DFT results

At the r2SCAN level, AlB2-type VB2 (space group P6/mmm) (r2SCAN structure) shows a ballistic conductance per area (across the (0001) plane) of 1.17 ×10¹⁵ S/m², a ballistic conductance per area (across the (10-10) plane) of 0.978 ×10¹⁵ S/m², a ballistic conductance per area (across the (11-20) plane) of 0.981 ×10¹⁵ S/m² and a ballistic conductance per area (across the (10-11) plane) of 1.04 ×10¹⁵ S/m².

According to r2SCAN+rVV10, the reaction BH2* → BH* + H* (decomposition of an adsorbed fragment; the group's H moves to a surface C atom that is two bonds from its site) at two neighbouring atoms of a step's edge (C-BH2 and bare C) on otherwise H-covered 4H-SiC(0001) with bilayer steps (2.62 nm² cell) has a zero-point correction to the activation barrier of -0.11 eV.

According to HSE06, the hafnium-vacancy pair (Hf_Si–V_O) in alpha-quartz silicon(IV) oxide (charge +1, spin 1/2, about C1 symmetry, nucleus: O with 1 Si at 1.63 Å and 1 Hf at 1.88 Å, 4.57 Å from the atom with the most spin) (remark: this charge is never the stable one) has a principal ¹⁷O hyperfine value (smallest in size) of -0.90 MHz, a principal ¹⁷O hyperfine value (middle in size) of -1.53 MHz, a principal ¹⁷O hyperfine value (largest in size) of -8.79 MHz and a core-polarization part of the isotropic ¹⁷O hyperfine coupling of 1.94 MHz.

At the HSE06 ΔSCF on r2SCAN+rVV10 geometries level, an O atom (in C5MoO5; bonded to C; O-C 1.15 Å) of the adsorbed product of the step Mo(CO)6 → Mo(CO)5* + CO on hydroxylated monoclinic HfO2(-111) surface (2.3 terminal OH/nm², 2.3 bridging OH/nm²) (coverage 0.76 per nm²) (remark: not checked against measurements; the product may have lower forms) shows a core-level O 1s binding-energy shift (relative to O bonded to C in gaseous hexacarbonylmolybdenum) of -2.02 eV.

According to PBEsol ΔSCF on HSE06 geometries, an Al atom (bonded to 4 O at 1.71 to 1.81 Å; 2.5 Å from the defect's centre; 4.2 Å into the amorphous Al2O3 from the interface at the N face (000-1) of Al0.25Ga0.75N) at an O vacancy (charge +1; spin moment 1 μB; 3.2 Å into the amorphous Al2O3 from the interface at the N face (000-1) of Al0.25Ga0.75N) in a stack of (0001) Al0.25Ga0.75N capped with Al2O3 (remark: atoms' shifts narrowly missed their lab check; one small model of the interface; the glass has partly ordered; the mean of any spin-split line; the frozen core made Al's shifts 12% off in test molecules) has a core-level Al 2p binding-energy shift (relative to the same atom without the defect) of 0.14 eV.

At the r2SCAN+rVV10//rev-vdW-DF2 level, surface-bound CH2CHCHCH2 on the (10-11) facet of ruthenium (0.93 nm² cell) shows a mean adsorption energy per adsorbate (negative if bound) (1.1 per nm²) of -3.19 eV, a mean adsorption energy per adsorbate (negative if bound) (2.2 per nm²) of -3.07 eV, a mean adsorption energy per adsorbate (negative if bound) (3.2 per nm²) of -2.84 eV and a mean adsorption energy per adsorbate (negative if bound) (4.3 per nm²) of -2.15 eV.

At the HISS level, an O vacancy near the interface of HfO2/SiO2 on Si(001) (1.6 Å into the amorphous SiO2 from interface 2, the first interface of SiO2 with HfO2, at a site bonded to 2 Si) (remark: one site in one model; shallow levels aren't counted) shows a stable charge across the gap of Si of 0.00 e.

At the RPBE ΔSCF on r2SCAN+rVV10 geometries level, a C atom (in C4F2; bonded to C, and to N and 2 Ta of the surface) of reacted hexafluorobutadiene (split into C4F2 (on N and Ta) and 4 × F (on Ta)) on distorted cubic TaN(100) without adsorbates (coverage 0.65 per nm²) (remark: not checked against measurements; the thin slab distorts; the surface is metastable, as it has a lower form; the slab is probably too thin, so it may be 0.4 eV off; other products may be lower) shows a core-level C 1s binding-energy shift (relative to C bonded to 2 F and C in gaseous C4F6, after adding the adsorbate-free surface's work function) of -8.25 eV.

According to LAK on r2SCAN geometries, an In atom (bonded to 5 O and 1 H; to 5 O without the defect; 1.96 Å from the defect) at interstitial H (charge -1; as H on metal; nearest metals Zn at 1.6 Å, In at 2.0 Å, Ga at 2.9 Å, Ga at 3.1 Å and In at 3.3 Å) in InGaZnO4 in a low-density amorphous state at 5.24 g/cm³ (remark: such values missed their lab check, which had only other elements; a learned potential made the glass; usually not the lowest form at this charge) has a quadrupole coupling C_Q of ¹¹⁵In of -83 MHz.

At the PBE0-D3(BJ) level, the gas-phase reaction Li(NH2) → Li + NH2 shows a Li-N distance to the leaving ligand in the reactant of 1.728 Å, a total Wiberg-Mayer bond order to the leaving ligand of 0.36, a relaxed force constant of the bond that breaks of 198 N/m, a Bader charge on the leaving ligand in the reactant of -0.91 e and an electronic dissociation energy to unrelaxed fragments of 288 kJ/mol.

At the LDA on r2SCAN+rVV10 geometries level, a free-standing (001) slab of tetragonal (P42/nmc) Hf0.5Zr0.5O2 with 6 cation layers (indexed on a 3.6 × 3.6 × 5.2 Å cell, Hf and Zr in alternate planes, with 1 HF taken up on each face per 26 Å² cell) (remark: not checked against measurements; the film left that phase as it relaxed, and what it became depends on the search; sensitive to the arrangement of H) shows a magnitude of the difference between its faces' vacuum levels of 0.00 eV.

According to r2SCAN+rVV10//rev-vdW-DF2, adsorbed SiCl2OC(CH3)(CHC(CH3)(O)) on PtSi(011) (Si termination, lattice parameters b < a < c) (remark: the same calculation in rev-vdW-DF2 missed its lab check; some starts fell apart, so it may be short-lived) has a formation energy (against CH4(g), H2O(g), SiH4(g), HCl(g) and H2(g)) of 0.34 eV.

At the ωB97X-D3(BJ) level, an intermediate of the gas-phase ligand exchange In(CH3)3 + Al(C2H5)3 → In(C2H5)(CH3)2 + Al(C2H5)2(CH3) (singlet, with both the old and the new bonds) shows an entropy at 298 K and 1 bar relative to the separated reactants of -205.2 J/(mol K), a In-Al distance (additional bond between the two reactants) of 2.70 Å, a In-Al Mayer bond order (additional bond between the two reactants) of 0.14 and a total Hirshfeld charge on the first reactant's atoms of 0.09 e.

According to r2SCAN+rVV10, an N atom (bonded to 3 H, and to Ru of the surface) of intact adsorbed NH3 on clean RuAl(110) (coverage 1.00 per nm²) has a bond length N-H of 1.01 Å, a bond length N-Ru (to the surface) of 2.22 Å and a height above the adsorbate-free surface's top heavy atom of 2.4 Å.

According to r2SCAN, an O vacancy holding one H in amorphous In-Ga-Zn oxide (In:Ga:Zn = 2:1:2) (remark: a learned potential made the glass; not checked against measurements) has a standard deviation over sites of the reaction energy per H of filling the vacancy from H2 gas (charge 0 when empty and +1 when filled, Fermi level at the conduction band minimum) of 0.23 eV and a standard deviation over sites of the reaction energy per H of filling the vacancy from H2 gas (charge +2 when empty and +1 when filled, Fermi level at the conduction band minimum) of 0.54 eV.

At the r2SCAN+rVV10 level, the reaction [C2H5O]* + Ru(tmm)(CO)3 → [C2H5O]Ru(tmm)(CO)2* + CO (Ru(tmm)(CO)3 = tricarbonyl(trimethylenemethane)ruthenium) at a full inhibitor layer of ethanol (bound by EtOH + OH* → C2H5O* + H2O; 4.1 per nm²), less one molecule per cell, on a-TiO2 with an OH site density of 4.1 sites/nm² (1.46 nm² cell) (remark: not checked against measurements; one patch of a glass that a learned potential made) shows a reaction energy (from the separated reactants to the adsorbed products) of 0.32 eV and a reaction energy (from the separated reactants to the separated products) of 0.57 eV.

According to r2SCAN+rVV10, a 5-atom Sb cluster on Si(111), with one H on each top Si atom (lowest form found, unreacted with the surface) (remark: this method missed its lab check; rests on an intact structure that is metastable against reacting with the surface) has a binding energy per atom against isolated adatoms (positive if bound) of 2.06 eV, an energy to detach one atom as an isolated adatom of 1.50 eV, a binding energy per atom against free atoms (positive if bound) of 2.22 eV and an energy to split into adsorbed clusters of 3 and 2 atoms of 2.47 eV.

At the r2SCAN level, cobalt disilicide (space group Fm-3m) (fluorite-type structure, under a constant hydrostatic pressure of 4 GPa, in tension along [111], other stresses relaxed, stress and strain counted from the hydrostatic state) (remark: the structure may change to another form before the highest stress; past the first instability in r2SCAN) shows a stiffness of the softest long-wavelength acoustic wave (at 25% tensile strain) of 30.8 GPa and a stiffness of the softest long-wavelength acoustic wave (at 30% tensile strain) of 26.8 GPa.

At the ωB97M-V//ωB97X-D3(BJ) level, gaseous CuCp(OH) (name: (cyclopentadienyl)(hydroxo)copper) (remark: not checked against measurements; the double hybrid and the other functionals disagree) shows a vertical electron affinity of 1.82 eV, an adiabatic electron affinity (the anion is rearranged) of 2.28 eV and an anion vertical detachment energy (the anion is rearranged) of 2.78 eV.

According to r2SCAN + spin-orbit coupling + a Boltzmann size-effect model, φ-AgIn2 (space group I4/mcm) (averaged over orientations, single crystal with fully diffuse surfaces) (remark: not checked against measurements; its bulk resistivity comes from a calculation that missed its lab check) has a square-wire resistivity at 295 K (5 nm wide) of 32.8 μΩ cm, a square-wire resistivity at 295 K (10 nm wide) of 23.0 μΩ cm, a square-wire resistivity at 295 K (20 nm wide) of 18.1 μΩ cm and a square-wire resistivity at 295 K (50 nm wide) of 15.3 μΩ cm.

At the HSE06 level, a vacancy of O next to a vacancy of O in HfSiO4 (space group I41/amd) (charge -1, spin 1/2, about C1 symmetry, nucleus: Si with 3 O at 1.68 to 1.70 Å, 2.75 Å from the atom with the most spin) (remark: this charge is never the stable one) shows a net spin on the atom (in its Voronoi cell) of 0.096 electrons, a net s spin on the atom (in its PAW sphere) of 0.001 electrons, a net p spin on the atom (in its PAW sphere) of 0.012 electrons and a net d spin on the atom (in its PAW sphere) of 0.009 electrons.

At the HSE06 level, arsenic at the nitrogen position in wurtzite aluminium nitride (space group P63mc) (neutral) shows a distance from As to Al (the 3 nearest Al) of 2.21 Å, a stretching force constant between As and Al (the 3 nearest Al) of 14.7 eV/Å², a distance from As to Al (the 4th nearest Al) of 2.26 Å and a stretching force constant between As and Al (the 4th nearest Al) of 11.5 eV/Å².

At the HSE06 level, a carbon interstitial in monoclinic zirconium(IV) oxide (space group P21/c) (charge +1, spin 1/2, about C1 symmetry, nucleus: Zr with 7 O at 2.04 to 2.26 Å, 3.02 Å from the atom with the most spin) (remark: this charge is never the stable one) shows a quadrupole coupling eQVzz/h of ⁹¹Zr of -15.9 MHz, a field-gradient asymmetry η of 0.62, a net spin on the atom (in its Voronoi cell) of 0.017 electrons, a net s spin on the atom (in its PAW sphere) of 0.005 electrons, a net p spin on the atom (in its PAW sphere) of 0.001 electrons and a net d spin on the atom (in its PAW sphere) of 0.012 electrons.

At the CCSD(T)//ωB97X-D3(BJ) level, gaseous ReI (name: rhenium monoiodide) (remark: not checked against measurements; a ground state's spin is unsure) shows a vertical ionization energy of 7.61 eV, an adiabatic ionization energy of 7.52 eV and an adiabatic electron affinity of 1.97 eV.

According to rev-vdW-DF2, an ordered monolayer of the alkyne C6H10 (R-C≡CH → RCC* + ½ H2, R = butyl) on clean TiN(100) surface (remark: this kind of calculation missed its lab check) has a packing density with the lowest energy per molecule (out of 3.2, 3.74 and 4.48) of 3.20 molecules/nm².

According to ωB97M-V/SMD//B3LYP-D4 with no outer waters, aqueous [As(C2O4)(OH)4]⁻ (octahedral, singlet, ligand bound by 2 carboxyl O; ligand, in any protonation state: oxalate) has a HOMO energy of -10.352 eV, a LUMO energy (may be a diffuse state) of 0.595 eV, a continuum solvation energy of -265.9 kJ/mol and a dipole moment (about the center of mass) of 10.51 D.

According to scalar-relativistic ωB97M-V, a free pair of neutral carbon and nickel atoms (lowest electronic state found, relative to the separate atoms) (remark: not checked against measurements) has an interaction energy (1.4 Å apart) of -2.183 eV.

According to PBEsol on rescaled r2SCAN geometries, an additional F atom in a-Mo2C (in one cell, at the highest saddle of the easiest endless path, with nearby atoms Mo 2.04, Mo 2.12, Mo 2.28, C 2.30, Mo 2.50, Mo 2.58 Å away, without zero-point energy) (remark: not checked against measurements; for H in metallic glasses such barriers are mostly above the measured ones; a learned potential made the glass) has an activation energy of permeation (per atom, from F2 gas) of 0.33 eV.

At the PBEsol ΔSCF on r2SCAN+rVV10 geometries level, a surface Al atom (bonded to 3 O, and to F of the adsorbate; 0.5 Å above the adsorbate-free surface's top heavy atom) beside reacted MoF6 (split into F4Mo (on Al and O) and 2 × F (on Al)) on clean (0001)-oriented α-Al2O3 surface (coverage 0.73 per nm²) (remark: its lab check passed, but had no case like this; its calibration, in a metal, may not carry over; other products may be lower) shows a core-level Al 2p3/2 binding energy (from the vacuum level of the adsorbate-free surface, calibrated to one measured line) of 78.31 eV.

According to r2SCAN + T-matrix and Boltzmann transport, interstitial H in wurtzite ZnO (space group P63mc) (charge +1, no free-carrier scattering, 1e20 defects/cm³, averaged over directions) (remark: this method missed its lab check on dopants that give free carriers; the defect's scattering is probably a little low; rough, as an atom is too loosely held to be harmonic) has a lattice thermal conductivity at 300 K (with only the defect's force-constant change, as if it had no mass) of 28.3 W/(m K).

At the r2SCAN-D4/SMD//B3LYP-D4 level, the aqueous cleavage of the Hf-O bond of Hf(OH)3-OTi(OH)3 (a cluster model of doped or mixed HfO2) by OH⁻ (3 further explicit waters, etchant at 1 mol/L, hydrolysis) (remark: this method missed its lab check; the metal has fewer neighbors than in many solids, so may react far more easily than its film; the metal may hold too few waters; ωB97M-V's barriers on metals are below measured ones; forms with a further bridge, which can be much lower, were left out) shows a Gibbs energy barrier at 25 °C (largest rise from the reactants or any minimum reached first) of 64.1 kJ/mol and a log10 of the Eyring rate per bond in s⁻¹ (25 °C, 1 mol/L of etchant) of 1.6.

At the HSE06 on r2SCAN+rVV10 geometries level, a stack of WS2, MoS2 and WS2 (bottom to top) in AbA CaC AbA stacking (sites lettered from the bottom, anions in capitals, strained to a common lattice) (remark: not checked against measurements) shows a share of the conduction band minimum on layer 2 from the bottom of 100 % and a share of the conduction band minimum on layer 3 from the bottom of 0.00 %.